tetragonal KMnAs (#129), transition: Néel | r²SCAN+rVV10 fit to orders | Weiss temperature θ from a fit to spin-configuration energies: -2026 K | magnon bandwidth W from a fit to the energies of magnetic configurations: 135 meV | magnon velocity from energy mapping: 38.7 km/s
orthorhombic ordered Rb₀.₂₅Li₀.₇₅Br (#31) | DFT (PBE) | density ρ: 2.84 g/cm3 | energy relative to competing phases: 34 meV per atom | E_coh: 2.98 eV atom⁻¹
CuMnTe2 (I-42d) | r2SCAN meta-GGA | mean atomic volume: 27.7 Å3/atom
Heusler LiNi2Ge (Fm-3m) | r2SCAN meta-GGA | density ρ: 7.38 g/cm3 | energy relative to competing phases: 6 meV per atom | E_coh: 4.01 eV atom⁻¹ | N(E_F): 0.59 per eV per atom